DFT results

We ran CCSD(T)//ωB97X-D3(BJ) on the gas-phase dissociative electron attachment e⁻ + InMe2Et → InMe2⁻ + C2H5 (remark: not checked against measurements) and found that its thermochemical onset at 0 K is 1.19 eV.
We ran r2SCAN-D4//ωB97X-D3(BJ) on the gas-phase dissociative electron attachment e⁻ + Htriaz → (CH3)2CHNN + NHiPr⁻ (parent molecule: 1,3-diisopropyltriazene) (remark: not checked against measurements) and found that its thermochemical onset at 0 K is 1.21 eV.
When the gas-phase dissociative electron attachment e⁻ + OsOCl → OsCl + O⁻ is calculated with ωB97M-V//ωB97X-D3(BJ) (remark: not checked against measurements; unsure, as CCSD(T) disagrees), the thermochemical onset at 0 K is 4.37 eV.
We ran PBE0-D3(BJ)//ωB97X-D3(BJ) on the gas-phase ion-pair formation e⁻ + InH2(hmds) → InH(hmds)⁺ + H⁻ + e⁻ (hmds: bis(trimethylsilyl)amido) (remark: not checked against measurements) and found that its thermochemical onset at 0 K is 8.12 eV.
We ran PBE0-D3(BJ)//ωB97X-D3(BJ) on the gas-phase dissociative ionization e⁻ + Nb(O)H → NbO⁺ + H + 2 e⁻ (remark: not checked against measurements) and found that its thermochemical onset at 0 K is 9.84 eV.
We ran PBE0-D3(BJ)//ωB97X-D3(BJ) on the gas-phase dissociative ionization e⁻ + CH2Ph → Ph + CH2⁺ + 2 e⁻ (parent molecule: benzyl radical) (remark: not checked against measurements) and found that its thermochemical onset at 0 K is 15.74 eV.
We ran PBE0-D3(BJ)//ωB97X-D3(BJ) on the gas-phase ion-pair formation e⁻ + GaHMe2 → GaHMe⁺ + CH3⁻ + e⁻ (remark: not checked against measurements) and found that its thermochemical onset at 0 K is 9.64 eV.
When the gas-phase DEA pathway of HfCl3(NC4H8) with HfCl3⁻ as the ionic fragment and NC4H8 as the neutral fragment (ligand: pyrrolidino) is calculated with B2GP-PLYP-D3(BJ)//ωB97X-D3(BJ) (remark: not checked against measurements), the thermochemical onset at 0 K is 3.01 eV.
When dissociative electron attachment to gas-phase NbOBr3 yielding NbBr3⁻ + O is calculated with CCSD(T)//ωB97X-D3(BJ) (remark: not checked against measurements; a large triples correction), the thermochemical onset at 0 K is 5.33 eV.
We ran CCSD(T)//ωB97X-D3(BJ) on the gas-phase dissociative electron attachment e⁻ + InHMe2 → InHMe⁻ + CH3 (remark: not checked against measurements) and found that its thermochemical onset at 0 K is 1.40 eV.
We ran ωB97M-V//ωB97X-D3(BJ) on the gas-phase dissociative ionization e⁻ + SiMe(OEt)3 → SiMe(OEt)2 + OEt⁺ (rearranged) + 2 e⁻ (remark: not checked against measurements) and found that its thermochemical onset at 0 K is 11.54 eV.
When the gas-phase dissociative electron attachment e⁻ + Rh(EtCp)(C2H4) → Rh(C2H4)⁻ + EtCp is calculated with r2SCAN-D4//ωB97X-D3(BJ) (remark: not checked against measurements), the thermochemical onset at 0 K is 2.63 eV.